Calculated properties

formula & space group & system & theory & remark & result \\
\hline
InTa2S4 & #44 & - & r²SCAN+rVV10 & - & formation energy -1.11 eV per atom \\
SrNi2Ga2 & #139 & - & r2SCAN & - & magnetic moment 0.00 μB per atom \\
Ag8CuHg4Ge3O16 & P1 & - & r2SCAN & - & volume 14.3 Å³ per atom \\
Rb2TiP2 & #72 & - & r²SCAN, averaged at 300 K, over all directions & - & mean hole mass 0.47 mₑ \\
Ag2Au8In & #12 & - & r2SCAN & - & formation energy -0.09 eV per atom \\
CuGa3As2Te2 & #115 & neutral Ga-site vacancy & r2SCAN & - & change of the net moment by a vacancy 0.00 μB \\
ScPd2In2(0001) slab & #164 & - & r2SCAN & - & surface energy 1.07 J/m² \\
GdMg2Ir & Cmcm & - & r2SCAN & the magnetic order is undecided & largest atomic moment 7.10 μB; magnetisation 0.00 T; size of the spin polarisation at Fermi level 0.00 %; lead of parallel spins over the best other order -1 meV per magnetic atom \\
BaZn2O3 & #139 & - & r²SCAN+rVV10 & - & calculated least direct gap 2.55 eV \\
BaCaPb & #62 & - & HSE06 & - & calculated band gap 0.60 eV \\
NaPaO3 & #221 & - & r²SCAN+rVV10 & - & bulk modulus 146 GPa \\
Hf2Ta2C3S & R3m & no spin & r2SCAN & - & density 12.54 g/cm³; cohesive energy 7.76 eV/atom; states at Fermi level 0.258 per eV per atom \\
Na3Mg2In3 & #166 & - & r²SCAN+rVV10 & - & density 4.01 g/cm³; energy above competing phases 47 meV/atom; cohesive energy 2.01 eV/atom; states at Fermi level 0.27 per eV per atom \\
Zn7AlSn8As16 & I-4 & - & HSEsol & - & calculated band gap 0.00 eV \\
Ba4Mo3O10 & P21 & no spin & r2SCAN & - & formation energy -2.59 eV per atom \\
CoRu3 & #187 & - & r2SCAN & - & formation energy 0.11 eV per atom \\